Simulation summary

Compound  Symmetry  Theory  Enthalpy of formation [eV per atom]
Sc2AuZn3  Pmm2  r²SCAN  -0.53
KBCl4  P21/m  r²SCAN+rVV10  -1.58
Ga2Pd5  Pnma  r²SCAN  -0.57
Tm5Pd2In4  Pbam  r²SCAN  -0.81